Calculated properties

diamond-cubic Ge (space group Fd-3m, cubic), pair made of hydrogen in an interstitial position and fluorine in an interstitial position, at the measured lattice, charge 0, atom: Ge with 4 Ge at 2.43 to 2.45 Å, 4.9 Å from the defect by r²SCAN → Bader charge of Ge (ground state) -0.02 e, change in the Bader charge of Ge (from the perfect crystal) -0.02 e